* bare Mo(110), surface Mo atom (bonded to 10 Mo, and to 3 C of the adsorbate; 0.2 Å above the adsorbate-free surface's top heavy atom) beside intact adsorbed hexafluorobutadiene, coverage 0.89 per nm²: r2SCAN ΔSCF on r2SCAN+rVV10 geometries (remark: its lab check passed, but had no case like this; at best metastable, as a reacted form is lower) core-level Mo 3d5/2 binding energy (from the Fermi level, calibrated to one measured line) 227.85 eV, core-level Mo 3d5/2 binding-energy shift (relative to the substrate's own line) -0.05 eV, initial-state part of the Mo 3d5/2 shift (relative to the substrate's own line) -0.07 eV, final-state (screening) part of the Mo 3d5/2 shift (relative to the substrate's own line) 0.02 eV